Relaxed structures from a DFT study of Ge on Sb's site at the Sb core of the 30° Shockley partial in GaSb (F-43m)

They can include metastable forms and reference structures, such as a clean host or a free molecule. Learned potentials proposed many of the starting structures, and made any amorphous part.

The defect in the dipole's cell (Ga288GeSb287), relaxed in r2SCAN:
576
Lattice="23.1983 -21.2788 1.0439 21.9976 21.2788 -0.9209 0 0 17.3492" pbc="T T T"
Sb 13.515 10.177 -0.389
Ga 16.039 11.051 -0.25
Ga 31.075 11.075 -0.314
Sb 18.599 6.634 -0.198
Sb 26.128 6.625 -0.165
Ga 21.109 7.51 -0.165
Ga 28.623 7.507 -0.223
Sb 21.084 10.166 -0.179
Sb 28.593 10.16 -0.228
Ga 23.59 11.047 -0.174
Sb 16.07 13.717 -0.22
Ga 26.094 14.592 -0.168
Sb 23.704 3.084 -0.078
Ga 18.66 3.979 -0.125
Ga 26.198 3.971 -0.105
Sb 23.594 13.704 -0.137
Ga 18.592 14.595 -0.147
Sb 26.128 17.246 -0.089
Sb 18.661 17.254 -0.057
Ga 21.184 18.153 -0.032
Ga 16.435 0.441 0.07
Ga 23.823 0.43 0.053
Sb 13.994 -0.477 0.184
Ga 14.022 -3.137 0.303
Ga 29.066 -3.096 0.266
Sb 31.693 -7.503 0.434
Sb 34.228 -3.878 0.434
Ga 11.61 -6.802 0.506
Ga 34.211 -6.564 0.535
Sb 11.615 -4.195 0.534
Sb 9.082 -7.574 0.64
Ga 6.615 -3.12 0.772
Ga 36.774 -3.038 0.929
Sb 6.679 -0.452 0.951
Ga 4.244 0.471 1.049
Sb 44.603 -0.458 1.181
Ga 42.126 0.445 1.248
Sb 4.579 3.116 1.307
Sb 36.937 -0.392 1.41
Ga 7.141 3.972 1.388
Sb 7.186 6.638 1.483
Ga 37.319 4.057 1.623
Sb 37.356 6.696 1.661
Ga 9.72 7.498 1.693
Sb 12.34 3 1.829
Sb 34.833 3.219 1.827
Ga 32.361 7.569 1.799
Sb 32.341 10.207 1.826
Ga 12.256 11.096 1.753
Ga 14.835 3.954 1.946
Sb 14.802 6.621 1.861
Sb 29.887 6.637 1.936
Sb 17.307 10.171 1.932
Ga 27.342 11.046 1.948
Ge 10.372 -0.688 2.009
Ga 29.947 3.981 2.006
Sb 22.371 6.625 2.013
Ga 17.317 7.508 1.954
Ga 24.872 7.507 2.004
Sb 24.843 10.162 1.991
Ga 19.822 11.05 1.986
Sb 19.84 13.71 2.025
Sb 27.341 13.698 1.98
Ga 22.351 14.596 2.042
Sb 32.521 -0.436 2.132
Sb 19.936 3.09 2.067
Sb 27.462 3.089 2.066
Ga 22.437 3.97 2.078
Sb 22.407 17.254 2.132
Ga 24.915 18.151 2.106
Sb 25.129 -0.454 2.212
Ga 20.087 0.439 2.245
Ga 27.621 0.434 2.169
Ga 22.771 -17.268 2.348
Sb 17.602 -0.45 2.293
Ga 12.554 0.352 2.255
Sb 20.267 -18.167 2.383
Sb 22.838 -14.611 2.432
Ga 25.351 -13.728 2.443
Ga 22.83 -6.642 2.442
Sb 22.768 -3.986 2.372
Ga 17.743 -3.104 2.398
Ga 25.271 -3.107 2.376
Ga 17.851 -13.707 2.497
Sb 17.854 -11.057 2.523
Sb 25.372 -11.068 2.475
Ga 20.353 -10.176 2.476
Ga 27.888 -10.189 2.521
Sb 20.329 -7.522 2.458
Sb 27.879 -7.528 2.495
Ga 15.31 -6.653 2.539
Sb 15.261 -4.001 2.484
Sb 30.353 -3.979 2.478
Ga 32.863 -3.054 2.531
Ga 30.394 -6.64 2.577
Ga 10.334 -3.082 2.586
Sb 32.942 -11.099 2.685
Ga 12.85 -10.213 2.663
Sb 12.832 -7.574 2.694
Sb 35.477 -7.502 2.739
Ga 34.811 0.706 2.664
Ga 7.834 -6.687 2.822
Sb 7.875 -4.048 2.876
Ga 8.309 0.371 2.94
Ga 38.009 -6.655 2.981
Sb 38.066 -3.992 3.071
Ga 40.615 -3.127 3.164
Sb 3.059 -0.459 3.215
Ga 0.587 0.453 3.286
Sb 40.892 -0.472 3.402
Ga 38.424 0.394 3.509
Sb 8.444 3.022 3.53
Sb 38.541 3.086 3.736
Ga 36.113 7.562 3.85
Ga 10.987 3.882 3.906
Sb 10.998 6.573 3.892
Sb 13.517 10.179 3.949
Ga 33.627 4.172 3.988
Sb 33.59 6.779 3.98
Ga 13.513 7.499 4.002
Ga 31.093 11.062 4.019
Sb 18.592 6.627 4.139
Ga 28.633 7.52 4.11
Sb 28.598 10.171 4.106
Ga 16.037 11.06 4.088
Sb 16.06 13.727 4.122
Sb 16.138 3.084 4.156
Sb 31.209 3.092 4.158
Ga 18.652 3.968 4.213
Ga 26.201 3.97 4.23
Sb 26.139 6.626 4.169
Ga 21.103 7.507 4.173
Sb 21.085 10.165 4.156
Ga 23.592 11.051 4.162
Sb 23.607 13.71 4.197
Ga 18.583 14.596 4.197
Ga 26.112 14.601 4.164
Sb 26.17 17.26 4.243
Ga 31.277 0.41 4.311
Sb 23.709 3.087 4.256
Sb 18.642 17.256 4.295
Ga 21.162 18.151 4.313
Sb 21.389 -0.45 4.399
Sb 28.806 -0.455 4.393
Ga 16.262 0.437 4.424
Ga 23.875 0.435 4.374
Sb 24.006 -18.162 4.511
Ga 26.531 -17.266 4.524
Ga 21.506 -3.104 4.531
Sb 13.76 -0.476 4.516
Ga 19.024 -17.272 4.57
Sb 19.087 -14.614 4.647
Sb 26.601 -14.608 4.615
Ga 21.587 -13.725 4.609
Sb 21.602 -11.066 4.642
Ga 24.109 -10.184 4.64
Sb 24.09 -7.527 4.621
Ga 26.601 -6.651 4.648
Ga 19.074 -6.644 4.629
Sb 19.014 -3.991 4.563
Sb 26.543 -3.995 4.568
Ga 13.99 -3.12 4.649
Ga 29.05 -3.1 4.61
Ga 29.127 -13.729 4.681
Sb 29.16 -11.063 4.704
Ga 16.606 -10.179 4.703
Sb 16.581 -7.53 4.691
Sb 14.119 -11.083 4.797
Ga 31.685 -10.18 4.827
Sb 31.699 -7.502 4.77
Ga 11.541 -6.624 4.839
Sb 11.495 -3.957 4.819
Sb 34.247 -3.88 4.768
Ga 34.22 -6.566 4.869
Sb 9.072 -7.569 4.972
Ga 6.683 -3.126 5.081
Ga 36.817 -3.081 5.245
Sb 6.96 -0.462 5.152
Ga 34.899 0.7 5.177
Ga 4.454 0.447 5.32
Sb 44.515 -0.459 5.552
Ga 42.036 0.448 5.637
Sb 4.607 3.107 5.629
Sb 37.184 -0.463 5.694
Ga 7.156 3.97 5.679
Sb 7.197 6.637 5.802
Ga 37.345 4.062 5.919
Sb 37.366 6.699 5.996
Ga 9.727 7.497 6.02
Sb 34.875 3.199 6.077
Ga 12.256 11.097 6.09
Sb 12.314 3.021 6.178
Sb 14.795 6.615 6.203
Ga 32.354 7.578 6.183
Sb 32.339 10.214 6.184
Ga 14.836 3.946 6.29
Ga 29.938 3.986 6.305
Sb 22.373 6.625 6.347
Sb 29.88 6.641 6.275
Ga 17.314 7.504 6.292
Ga 24.874 7.503 6.336
Sb 17.306 10.167 6.266
Sb 24.84 10.158 6.326
Ga 19.823 11.045 6.322
Ga 27.339 11.036 6.286
Sb 27.328 13.687 6.324
Sb 32.746 -0.379 6.413
Sb 19.94 3.09 6.4
Sb 27.454 3.089 6.406
Ga 22.441 3.969 6.413
Sb 19.846 13.706 6.357
Ga 22.356 14.595 6.373
Ga 24.926 18.158 6.425
Ga 20.111 0.439 6.538
Sb 22.418 17.254 6.457
Sb 17.63 -0.454 6.555
Sb 25.093 -0.457 6.579
Ga 27.572 0.434 6.552
Sb 20.251 -18.165 6.727
Ga 22.761 -17.266 6.689
Sb 22.765 -3.988 6.715
Ga 17.748 -3.107 6.72
Ga 25.266 -3.109 6.717
Sb 22.832 -14.609 6.772
Ga 17.858 -13.704 6.829
Ga 25.344 -13.719 6.781
Sb 25.373 -11.06 6.812
Ga 20.354 -10.175 6.816
Sb 20.326 -7.522 6.803
Sb 27.889 -7.517 6.831
Ga 22.828 -6.643 6.784
Sb 15.268 -4.01 6.798
Sb 30.377 -3.957 6.809
Ga 12.572 0.412 6.751
Sb 17.856 -11.055 6.864
Ga 27.891 -10.18 6.861
Ga 15.317 -6.661 6.862
Ga 30.408 -6.624 6.91
Ga 32.892 -3.015 6.852
Sb 32.944 -11.1 7.021
Ga 12.848 -10.213 6.961
Sb 12.832 -7.572 6.95
Sb 35.472 -7.501 7.081
Ga 10.318 -3.26 7.122
Ga 7.822 -6.714 7.164
Sb 7.821 -4.076 7.247
Ga 38.002 -6.651 7.332
Sb 38.046 -3.986 7.439
Ga 40.59 -3.116 7.515
Sb 3.125 -0.45 7.465
Ga 7.938 0.468 7.471
Ga 0.646 0.454 7.558
Sb 10.293 -0.669 7.746
Sb 40.769 -0.452 7.799
Ga 38.281 0.483 7.947
Sb 8.396 3.081 7.883
Sb 38.512 3.143 8.088
Sb 10.984 6.577 8.234
Ga 36.11 7.571 8.183
Ga 10.979 3.888 8.269
Ga 33.643 4.01 8.299
Sb 33.626 6.667 8.306
Ga 13.507 7.498 8.341
Sb 13.515 10.178 8.286
Sb 28.591 10.158 8.445
Ga 16.041 11.051 8.424
Ga 31.075 11.071 8.36
Sb 16.163 3.085 8.495
Sb 31.176 3.121 8.484
Ga 18.664 3.98 8.548
Sb 18.601 6.636 8.476
Sb 26.127 6.624 8.509
Ga 21.111 7.51 8.51
Ga 28.623 7.506 8.452
Sb 21.084 10.167 8.495
Ga 23.591 11.047 8.5
Sb 16.07 13.717 8.454
Sb 23.594 13.705 8.537
Ga 18.593 14.595 8.527
Ga 26.095 14.591 8.505
Ga 31.405 0.478 8.556
Sb 23.704 3.084 8.596
Ga 26.198 3.971 8.569
Sb 26.125 17.247 8.584
Sb 18.662 17.255 8.617
Ga 21.185 18.154 8.642
Sb 21.331 -0.451 8.748
Sb 28.911 -0.446 8.69
Ga 16.455 0.446 8.735
Ga 23.822 0.43 8.728
Sb 24.018 -18.162 8.838
Ga 26.541 -17.268 8.845
Sb 14.012 -0.481 8.826
Ga 19.02 -17.268 8.916
Sb 26.606 -14.609 8.942
Ga 21.585 -13.724 8.949
Sb 18.998 -3.987 8.902
Sb 26.555 -3.986 8.903
Ga 21.492 -3.103 8.869
Ga 29.066 -3.096 8.94
Sb 19.082 -14.61 8.988
Ga 29.134 -13.74 9.008
Sb 21.606 -11.066 8.98
Sb 29.161 -11.071 9.039
Ga 16.594 -10.183 9.041
Ga 24.113 -10.182 8.979
Sb 16.564 -7.531 9.033
Sb 24.098 -7.524 8.958
Ga 19.059 -6.642 8.968
Ga 26.609 -6.644 8.983
Ga 14.035 -3.144 8.979
Sb 14.094 -11.059 9.133
Sb 31.693 -7.503 9.109
Sb 34.228 -3.878 9.109
Ga 31.684 -10.183 9.162
Ga 11.612 -6.822 9.175
Ga 34.211 -6.565 9.21
Sb 11.624 -4.21 9.179
Sb 9.078 -7.577 9.31
Ga 6.615 -3.129 9.437
Ga 36.774 -3.038 9.603
Sb 6.658 -0.451 9.595
Ga 4.221 0.477 9.715
Sb 44.606 -0.458 9.852
Ga 42.128 0.445 9.922
Sb 4.572 3.119 9.979
Ga 7.13 3.983 10.046
Sb 36.937 -0.392 10.085
Sb 7.183 6.646 10.153
Ga 37.318 4.058 10.298
Sb 37.356 6.697 10.335
Ga 9.72 7.496 10.367
Ga 12.256 11.095 10.428
Sb 12.356 3.04 10.507
Sb 34.833 3.219 10.502
Sb 14.808 6.632 10.537
Ga 32.361 7.568 10.474
Sb 32.341 10.207 10.5
Ga 14.861 3.971 10.624
Sb 29.886 6.637 10.611
Ga 17.324 7.514 10.629
Sb 17.309 10.175 10.607
Ga 27.34 11.04 10.623
Sb 10.366 -0.675 10.674
Sb 19.936 3.09 10.742
Sb 27.461 3.089 10.741
Ga 29.947 3.981 10.68
Sb 22.37 6.625 10.688
Ga 24.872 7.505 10.679
Sb 24.841 10.159 10.665
Ga 19.824 11.052 10.661
Sb 19.841 13.712 10.7
Sb 27.333 13.691 10.655
Ga 22.352 14.596 10.717
Sb 32.521 -0.436 10.806
Ga 27.62 0.434 10.843
Ga 22.438 3.969 10.752
Sb 22.406 17.255 10.806
Ga 24.915 18.152 10.782
Sb 25.127 -0.454 10.887
Ga 12.735 0.432 10.946
Ga 20.087 0.44 10.92
Ga 22.772 -17.268 11.021
Sb 22.769 -3.986 11.046
Sb 17.599 -0.449 10.97
Sb 20.267 -18.167 11.058
Sb 22.838 -14.612 11.106
Ga 25.35 -13.728 11.116
Sb 25.372 -11.068 11.149
Sb 20.329 -7.522 11.133
Ga 22.831 -6.642 11.117
Ga 17.749 -3.103 11.072
Ga 25.271 -3.107 11.05
Ga 17.851 -13.707 11.171
Sb 17.855 -11.058 11.198
Ga 20.353 -10.176 11.15
Ga 27.888 -10.189 11.195
Sb 27.879 -7.528 11.169
Ga 15.312 -6.658 11.213
Sb 15.267 -4.004 11.16
Sb 30.353 -3.979 11.153
Ga 32.863 -3.054 11.205
Ga 12.849 -10.214 11.338
Ga 30.394 -6.64 11.251
Ga 10.342 -3.262 11.292
Ga 34.811 0.706 11.339
Sb 32.942 -11.101 11.36
Sb 12.831 -7.572 11.372
Sb 35.477 -7.503 11.414
Ga 7.829 -6.71 11.498
Sb 7.843 -4.068 11.556
Ga 38.01 -6.655 11.655
Sb 38.067 -3.993 11.746
Ga 8.111 0.449 11.664
Ga 40.615 -3.127 11.838
Sb 3.058 -0.459 11.892
Ga 0.585 0.453 11.96
Sb 40.894 -0.472 12.076
Ga 38.425 0.394 12.183
Sb 8.434 3.065 12.205
Sb 38.542 3.086 12.41
Ga 36.112 7.563 12.524
Ga 11.002 3.876 12.607
Sb 10.994 6.57 12.569
Sb 13.516 10.177 12.625
Ga 33.627 4.172 12.662
Sb 33.59 6.78 12.655
Ga 13.512 7.496 12.68
Ga 31.094 11.061 12.695
Sb 16.143 3.087 12.838
Sb 31.209 3.092 12.833
Sb 18.593 6.628 12.815
Sb 26.139 6.626 12.844
Ga 21.104 7.507 12.849
Ga 28.633 7.52 12.785
Sb 21.085 10.166 12.832
Sb 28.598 10.171 12.782
Ga 23.592 11.05 12.838
Ga 16.037 11.059 12.764
Sb 16.059 13.727 12.797
Ga 26.11 14.596 12.843
Sb 23.709 3.087 12.931
Ga 18.657 3.97 12.891
Ga 26.201 3.97 12.905
Sb 23.605 13.708 12.873
Ga 18.583 14.596 12.872
Sb 26.163 17.256 12.92
Ga 23.874 0.435 13.049
Ga 31.277 0.41 12.985
Sb 18.641 17.255 12.969
Ga 21.161 18.151 12.988
Sb 21.387 -0.45 13.075
Sb 28.806 -0.455 13.067
Ga 16.275 0.44 13.111
Sb 24.004 -18.162 13.186
Ga 19.025 -17.272 13.245
Ga 26.528 -17.265 13.2
Sb 19.016 -3.991 13.239
Sb 26.543 -3.995 13.243
Ga 21.507 -3.104 13.206
Sb 13.771 -0.472 13.241
Sb 19.087 -14.614 13.322
Sb 26.6 -14.607 13.29
Ga 21.588 -13.725 13.284
Sb 21.602 -11.067 13.316
Ga 24.109 -10.185 13.314
Sb 24.09 -7.527 13.296
Ga 26.601 -6.652 13.323
Ga 19.075 -6.644 13.303
Ga 14.002 -3.121 13.323
Ga 29.05 -3.1 13.284
Ga 29.125 -13.728 13.357
Sb 29.159 -11.063 13.379
Ga 16.606 -10.179 13.377
Sb 16.582 -7.531 13.367
Sb 31.699 -7.502 13.445
Sb 34.247 -3.88 13.443
Sb 14.119 -11.082 13.473
Ga 31.685 -10.18 13.501
Ga 11.546 -6.635 13.527
Ga 34.22 -6.566 13.544
Sb 11.513 -3.966 13.55
Sb 9.073 -7.571 13.652
Ga 6.678 -3.143 13.777
Ga 36.817 -3.081 13.919
Sb 6.929 -0.479 13.887
Ga 34.899 0.7 13.851
Ga 4.431 0.448 14.011
Sb 44.517 -0.459 14.228
Ga 42.038 0.448 14.311
Sb 4.601 3.108 14.307
Sb 37.184 -0.463 14.368
Ga 7.146 3.974 14.375
Sb 7.194 6.641 14.48
Ga 37.346 4.062 14.593
Sb 37.366 6.699 14.67
Ga 9.726 7.496 14.7
Sb 34.875 3.199 14.752
Ga 12.255 11.097 14.765
Sb 12.311 3.009 14.872
Sb 14.793 6.612 14.881
Ga 32.354 7.579 14.858
Sb 17.305 10.166 14.941
Sb 32.34 10.215 14.86
Ga 14.832 3.942 14.971
Ga 29.938 3.986 14.98
Sb 22.373 6.625 15.023
Sb 29.88 6.642 14.95
Ga 17.312 7.502 14.968
Ga 24.875 7.504 15.011
Sb 24.841 10.158 15.002
Ga 19.822 11.045 14.997
Ga 27.34 11.038 14.963
Sb 19.845 13.705 15.032
Sb 27.331 13.688 15.001
Ga 22.355 14.595 15.049
Sb 32.747 -0.379 15.087
Sb 19.941 3.09 15.078
Sb 27.455 3.089 15.081
Ga 22.441 3.97 15.089
Sb 22.416 17.254 15.132
Ga 24.925 18.158 15.107
Sb 17.63 -0.455 15.243
Ga 20.11 0.439 15.216
Ga 27.572 0.434 15.226
Sb 25.093 -0.457 15.253
Sb 20.252 -18.165 15.402
Ga 22.761 -17.266 15.366
Sb 22.832 -14.609 15.447
Sb 22.764 -3.988 15.39
Ga 17.749 -3.108 15.395
Ga 25.266 -3.109 15.392
Ga 17.858 -13.704 15.504
Ga 25.344 -13.72 15.458
Sb 17.856 -11.054 15.539
Sb 25.373 -11.061 15.487
Ga 20.354 -10.175 15.491
Ga 27.891 -10.181 15.537
Sb 20.326 -7.522 15.477
Sb 27.889 -7.518 15.506
Ga 15.318 -6.659 15.537
Ga 22.828 -6.643 15.459
Sb 15.27 -4.008 15.48
Sb 30.377 -3.957 15.484
Ga 32.892 -3.015 15.527
Ga 12.525 0.396 15.474
Ga 12.849 -10.213 15.639
Sb 12.835 -7.574 15.638
Ga 30.408 -6.624 15.584
Sb 32.944 -11.101 15.696
Sb 35.472 -7.501 15.756
Ga 7.825 -6.711 15.845
Ga 10.315 -3.215 15.838
Sb 7.83 -4.075 15.936
Ga 38.001 -6.651 16.007
Sb 38.046 -3.986 16.114
Ga 40.589 -3.116 16.19
Sb 3.12 -0.451 16.157
Ga 0.644 0.454 16.238
Ga 7.964 0.453 16.18
Sb 40.77 -0.452 16.473
Sb 10.294 -0.663 16.575
Ga 38.281 0.483 16.621
Sb 8.394 3.076 16.564
Sb 38.512 3.143 16.762
Sb 10.982 6.575 16.91
Ga 36.11 7.569 16.858
Ga 10.974 3.887 16.96
Ga 33.643 4.01 16.974
Sb 33.626 6.667 16.98
Ga 13.503 7.497 17.018
Ga 31.405 0.477 17.23
Sb 16.16 3.081 17.174
Sb 31.176 3.121 17.159
Sb 21.333 -0.451 17.424
Sb 28.911 -0.446 17.364
Sb 24.018 -18.162 17.514
Ga 26.541 -17.269 17.528
Ga 21.492 -3.104 17.545
Ga 19.02 -17.268 17.591
Sb 26.607 -14.61 17.619
Ga 21.585 -13.724 17.624
Sb 24.098 -7.524 17.632
Ga 19.059 -6.641 17.643
Sb 18.998 -3.986 17.579
Sb 26.554 -3.986 17.578
Sb 19.082 -14.61 17.663
Ga 29.135 -13.742 17.691
Sb 21.606 -11.066 17.655
Sb 29.161 -11.072 17.715
Ga 16.594 -10.181 17.716
Ga 24.112 -10.182 17.654
Sb 16.564 -7.53 17.708
Ga 26.609 -6.644 17.658
Sb 14.095 -11.061 17.809
Ga 31.683 -10.182 17.837
